OH-terminated amorphous InGaZnO4 (6.9 OH nm⁻²), band of the rock of CH3 bonded to C (the 2nd highest in wavenumber of 3 such; 2 modes per cell) at the reacting site before the step O-SiH2(NHtBu)* + H2O → O-SiH2(OH)* + tBuNH2 (earlier: SiH2(NHtBu)2 binds at O-H and loses NHtBu as tBuNH2), 1.2 nm² per periodic cell by r²SCAN+rVV10 (remark: not checked against measurements; one small patch, and a learned potential made the glass) → per-cell infrared absorption intensity for light polarized normal to the surface 1.6 km/mol
amorphous mixed oxide of indium, gallium and zinc in the atomic proportions 3:1:1, Zn atom (bonded to 3 O; to 4 O without the defect; 1.79 Å from the defect) at an O vacancy (charge 0; the missing O was bonded to 2 In and 2 Zn; nearest metals Zn at 1.6 Å, Zn at 1.8 Å, In at 1.8 Å, In at 2.5 Å and Zn at 3.7 Å) by r²SCAN (remark: not checked against measurements; a learned potential made the glass; with the core hole its sign may differ) → initial-state Zn 1s core-level shift (CLS) from the mean Zn binding energy in the defect-free film 0.77 eV, initial-state Zn 1s core-level shift (CLS) from the same atom's binding energy in the pristine structure 0.91 eV
ordered Hf0.5Zr0.5O2 in Pc, no. 7, carbon-gallium pair (C_O–Ga_Hf), polar orthorhombic phase, Hf and Zr in alternate (001) planes, charge 0, spin 1/2, on the O site with 2 Hf and 1 Zr at a mean 2.11 Å, about C1 symmetry, nucleus: Zr with 7 O at 2.08 to 2.24 Å, 3.1 Å from the atom with the most spin by r²SCAN on HSE06 geometries (remark: this charge is never the stable one) → ⁹¹Zr quadrupole coupling constant CQ -34.1 MHz, site spin magnetisation (Voronoi-cell integration) 0.012 electrons
surface reaction SiCl2CH3_ads → CH3_ads + SiCl2_ads on Mo5Si3(110), Si termination by rev-vdW-DF2 → r(C···Si) of the scissile bond in the transition structure 2.17 Å, magnitude of the imaginary vibrational wavenumber at the saddle point, slab kept rigid 257 cm^-1, Bader charge on the adsorbate in the transition state (net) -0.42 e, zero-point energy correction to the forward activation energy -0.05 eV
N-vacancy–F complex near the interface of h-BN on a single MoS2 layer, 1.8 Å into the h-BN from interface 1 by HISS (remark: one site in one model; shallow levels aren't counted; includes a wider rearrangement of the stack; its depth differs with its charge) → stable charge state with the Fermi level at the VBM of monolayer MoS2 2 e, lowest-energy charge state when the Fermi level is at the conduction band edge of the MoS2 monolayer 0.00 e
amorphous In-Ga-Zn oxide (In:Ga:Zn = 5:1:6), Zn atom (bonded to 4 O; 3.30 Å from the defect) at interstitial H (charge -1; as H on metal; nearest metals Zn at 1.6 Å, In at 2.6 Å, Zn at 2.7 Å, Ga at 3.1 Å and Zn at 3.1 Å) by r²SCAN (remark: such values missed their lab check; a learned potential made the glass; usually not the lowest form at this charge; includes a lasting rearrangement of the glass) → electric quadrupole interaction constant C_Q(⁶⁷Zn) 20.5 MHz, η (EFG) 0.52
Al1 Sc1 in Pm-3m, no. 221, vacancy-mediated chromium diffusion, replacing aluminum, with an aluminum-site vacancy as its partner by optB86b-vdW on r²SCAN geometries (remark: not checked against measurements; the whole cell distorts, so it may depend on the cell's size; an upper bound; activation energies built on it missed their lab check) → Em (3D) 2.55 eV, highest saddle-point energy for solute jumps, relative to the most stable solute–vacancy pair 1.60 eV
bare Pt(111), ordered monolayer of the phosphonic acid C12H27O3P (R-PO(OH)2 → RPO3H* + ½ H2, R = dodecyl), 5 molecules per nm², 1 per cell by r²SCAN+rVV10 on rev-vdW-DF2 geometries (remark: not checked against measurements; includes a rearrangement of the surface) → grafting energy per molecule from the vapour onto the ungrafted surface (favourable when negative) -1.99 eV
Se at the site of a nitrogen dangling bond with two Ga neighbours and one Al neighbour, near a Si3N4–polar Al0.25Ga0.75N interface, depth 1.1 Å in the Al0.25Ga0.75N, N-polar (000-1) face against Si3N4, interface 2 by HISS (remark: one site in one model; a metastable level in HSE06; includes a wider rearrangement of the stack; the carrier is trapped on other atoms nearby; the same calculation in HSE06 missed its lab check) → thermodynamic charge transition level ε(0/-2) referenced to the Al0.25Ga0.75N valence band maximum 4.59 eV
reaction SiH3CH3* → CH3* + SiH3* on Si-terminated PtSi(011) (axes b < a < c) precovered with 6.3 Cl per nm², slab cell with a surface area of 1.58 nm² by harmonic transition-state theory on rev-vdW-DF2 (remark: this method missed its lab check on clean surfaces' barriers; only an estimate, as no saddle converged) → log10 of the reactive uptake coefficient at 300 °C, excluding site blocking by the layer -21.3
zinc-blende gallium monophosphide, nitrogen-hydrogen pair (N_P–H_i), charge 0, spin 1/2, about C3v symmetry, nucleus: Ga with 1 H at 2.12 Å and 3 P at 2.33 Å, with the most spin by HSE → site spin magnetisation (Voronoi-cell integration) 0.316 electrons, PAW-sphere s spin population of the atom 0.075 electrons, local p-channel spin population (PAW-sphere projection) 0.269 electrons, integrated d spin density inside the atomic PAW sphere 0.003 electrons
NiCl2(10-14) with one added NiCl2 unit, reaction NiBr2* → NiBr2(g) at the added Ni atom (originally bonded to 4 Cl), 1.44 nm² cell by r²SCAN+rVV10 (remark: not checked against measurements) → energy required for desorption of the etch product 1.52 eV